{"compound": "bilayer of α-In2Se3-type Al2Se3 (fourfold side up) on α-In2Se3-type Al2Se3 (fourfold side down) midway between AbBcA BcAaB and AbBcA CaBbC stacking", "system": "site letters run upward through the stack, cations lowercase and anions uppercase", "method": "optB86b-vdW", "remark": "not checked against measurements; sensitive to the choice of valence shells", "stacking energy relative to AbBcA BcAaB [meV per unit cell]": 20.17, "interlayer spacing d (between the facing atomic planes) [Å]": 3.348}